Calculations on V2S5 (space group P21/m) (+1% biaxial strain in the (001) plane, other dimensions held) with r²SCAN+D3(BJ) yield a mean distance to the nearest neighbour of 2.154 Å, a shortest distance from V to its first shell of neighbours of 2.026 Å and a longest distance from V to its first shell of neighbours of 2.656 Å.
With HSE06, we obtain for LaAgCdSb<sub>2</sub> (space group No. 156) (+1.5% shear strain between [11-20] and [1-100]) a mean distance to the nearest neighbour of 2.924 Å, a shortest distance from La to its first shell of neighbours of 3.210 Å and a longest distance from La to its first shell of neighbours of 4.018 Å.
With r²SCAN, we obtain for AlGeS<sub>2</sub> (space group No. 166) (on the lattice of AlSnS2) a mean distance to the nearest neighbour of 2.488 Å and a mean distance from the Ge site to its 2 nearest neighbours of 2.706 Å.
Calculations on SSeTe2Zr2 (space group P3m1, trigonal) (using the Mo2SSeTe2 cell parameters) with r²SCAN+D3(BJ) yield a mean distance to the nearest neighbour of 2.718 Å and a mean distance from the Zr site to its 6 nearest neighbours of 2.729 Å.
With r²SCAN, we obtain for HfRhAs (space group F-43m) (on the lattice of TiRhAs) a mean distance to the nearest neighbour of 2.536 Å and a mean distance from the Hf site to its 4 nearest neighbours of 2.536 Å.
Calculations on Mg<sub>2</sub>AlIn<sub>3</sub>O<sub>8</sub> (space group No. 166) (on the lattice of Mg2AlGa3O8) with r²SCAN yield a mean distance to the nearest neighbour of 1.909 Å and a mean distance from the In site to its 6 nearest neighbours of 2.075 Å.
Calculations on Ca2N2S (space group C2/c) (+1.6% uniaxial strain along [010], other dimensions held) with r²SCAN yield a mean distance to the nearest neighbour of 2.001 Å, a shortest distance from Ca to its first shell of neighbours of 2.361 Å and a longest distance from Ca to its first shell of neighbours of 2.952 Å.
Calculations on RbInO<sub>2</sub> (space group No. 166) (on the lattice of KInO2) with r²SCAN yield a mean distance to the nearest neighbour of 2.336 Å and a mean distance from the Rb site to its 6 nearest neighbours of 2.736 Å.
With r²SCAN, we obtain for C15 NbCr2 (space group Fd-3m) (+1.5% biaxial strain in the (001) plane, other dimensions held) a mean distance to the nearest neighbour of 2.600 Å, a shortest distance from Cr to its first shell of neighbours of 2.463 Å and a longest distance from Cr to its first shell of neighbours of 2.481 Å.
With PBEsol, we obtain for CeFeCoP<sub>2</sub> (space group No. 119) a mean distance to the nearest neighbour of 2.347 Å.
Calculations on H<sub>4</sub>SnP<sub>2</sub>F<sub>2</sub> (space group No. 12) (-3% biaxial strain in the (001) plane, other dimensions held) with r²SCAN+D3(BJ) yield a mean distance to the nearest neighbour of 1.584 Å, a shortest distance from H to its first shell of neighbours of 1.402 Å and a longest distance from H to its first shell of neighbours of 1.411 Å.
Calculations on ordered W<sub>1.5</sub>Mo<sub>0.5</sub>Ru (space group No. 65) (on the lattice of Nb3MoRu2) with r²SCAN yield a mean distance to the nearest neighbour of 2.690 Å and a mean distance from the W site to its first shell of neighbours of 2.830 Å.
With r²SCAN, we obtain for InGa<sub>3</sub>PSb<sub>3</sub> (space group No. 156) (-3% uniaxial strain along [1-100], other dimensions held) a mean distance to the nearest neighbour of 2.567 Å, a shortest distance from Sb to its first shell of neighbours of 2.596 Å and a longest distance from Sb to its first shell of neighbours of 2.726 Å.
Calculations on LaYPd<sub>2</sub> (space group No. 123) (on the lattice of LaYAg2) with r²SCAN yield a mean distance to the nearest neighbour of 3.166 Å and a mean distance from the Pd site to its 13 nearest neighbours of 3.381 Å.
Calculations on zincblende InN (+1.6% biaxial strain in the (001) plane, other dimensions held) with r²SCAN yield a mean distance to the nearest neighbour of 2.190 Å, a shortest distance from N to its first shell of neighbours of 2.190 Å and a longest distance from N to its first shell of neighbours of 2.190 Å.
Calculations on Sr2Fe3O5 (space group Cmmm) (on the lattice of Sr2Cu3O5) with r²SCAN yield a mean distance to the nearest neighbour of 2.061 Å and a mean distance from the Fe site to its 4 nearest neighbours of 1.949 Å.
Calculations on BaAuInGa<sub>2</sub> (space group No. 44) (on the lattice of BaZnInGa2) with r²SCAN yield a mean distance to the nearest neighbour of 2.826 Å and a mean distance from the Au site to its 5 nearest neighbours of 2.710 Å.
Calculations on MgZnGeS<sub>4</sub> (space group No. 82) (on the lattice of CdZnGeS4) with r²SCAN yield a mean distance to the nearest neighbour of 2.287 Å and a mean distance from the Mg site to its 4 nearest neighbours of 2.489 Å.
With PBEsol, we obtain for W3VC2Si2 (space group P3m1) (on the lattice of W3TiC2Si2) a mean distance to the nearest neighbour of 2.232 Å and a mean distance from the V site to its 3 nearest neighbours of 2.062 Å.
Calculations on MgRh<sub>2</sub>Ga (space group No. 225) (on the lattice of MgRh2Si) with r²SCAN yield a mean distance to the nearest neighbour of 2.577 Å and a mean distance from the Ga site to its 8 nearest neighbours of 2.577 Å.
Calculations on Hg5ZnSe2Te4 (space group P3m1) (on the lattice of Cd5ZnSe2Te4) with r²SCAN yield a mean distance to the nearest neighbour of 2.701 Å and a mean distance from the Hg site to its 4 nearest neighbours of 2.763 Å.
With r²SCAN, we obtain for InSb (+3% biaxial strain in the (001) plane, other dimensions held) a mean distance to the nearest neighbour of 2.897 Å, a shortest distance from In to its first shell of neighbours of 2.897 Å and a longest distance from In to its first shell of neighbours of 2.897 Å.
With r²SCAN, we obtain for Sr4Se3Te (space group I4/mmm) (on the lattice of Ba4Se3Te) a mean distance to the nearest neighbour of 3.326 Å and a mean distance from the Sr site to its 6 nearest neighbours of 3.381 Å.
Calculations on RbScTe<sub>2</sub> (space group No. 166) (+1% uniaxial strain along [1-100], other dimensions held) with r²SCAN yield a mean distance to the nearest neighbour of 3.138 Å, a shortest distance from Te to its first shell of neighbours of 2.974 Å and a longest distance from Te to its first shell of neighbours of 2.988 Å.
Calculations on Nb3Cu (space group Cmmm) (on the lattice of Nb3Pd) with r²SCAN yield a mean distance to the nearest neighbour of 2.742 Å and a mean distance from the Cu site to its 14 nearest neighbours of 2.938 Å.
With r²SCAN, we obtain for Ca4Ag3AuAs4 (space group Imm2) (on the lattice of Ca4Ag3AuP4) a mean distance to the nearest neighbour of 2.701 Å and a mean distance from the As site to its 3 nearest neighbours of 2.486 Å.
Calculations on Ga2Al2PBi3 (space group R3m) (on the lattice of Ga2Al2PSb3) with r²SCAN yield a mean distance to the nearest neighbour of 2.544 Å and a mean distance from the Bi site to its 4 nearest neighbours of 2.645 Å.
Calculations on Zr<sub>3</sub>S<sub>5</sub>Se (space group No. 8) (on the lattice of Sn3S5Se) with r²SCAN+D3(BJ) yield a mean distance to the nearest neighbour of 2.568 Å and a mean distance from the Zr site to its 6 nearest neighbours of 2.585 Å.
Calculations on Ti<sub>3</sub>InN (space group No. 221) (+2% biaxial strain in the (001) plane, other dimensions held) with r²SCAN yield a mean distance to the nearest neighbour of 2.286 Å, a shortest distance from N to its first shell of neighbours of 2.091 Å and a longest distance from N to its first shell of neighbours of 2.132 Å.
With HSE06+D3, we obtain for Bi2Se2IBr (space group Pm) (+2.4% uniaxial strain along [001], other dimensions held) a mean distance to the nearest neighbour of 2.895 Å, a shortest distance from I to its first shell of neighbours of 3.228 Å and a longest distance from I to its first shell of neighbours of 3.363 Å.
Calculations on La4Cu3Ge (space group Pmm2) (+2.4% biaxial strain in the (001) plane, other dimensions held) with PBEsol yield a mean distance to the nearest neighbour of 2.839 Å, a shortest distance from La to its first shell of neighbours of 3.037 Å and a longest distance from La to its first shell of neighbours of 3.204 Å.
Calculations on Ti3InC (space group Cmmm) (on the lattice of Ti3InN) with r²SCAN yield a mean distance to the nearest neighbour of 2.245 Å and a mean distance from the C site to its 6 nearest neighbours of 2.093 Å.